Calculated properties

1. Se (space group C2/m, no. 12): r²SCAN+rVV10 (remark: doubtful: it includes the strain energy of another functional's geometry) energy relative to the P3221 structure 170.3 meV/atom
2. α-cristobalite SiO2 (space group P41212, no. 92): GGA-PBE energy relative to the P3221 structure -7.01 meV/atom
3. beta-quartz GeO2: rigid-ion Morse (force field) energy relative to the P3221 structure 0.40 meV/atom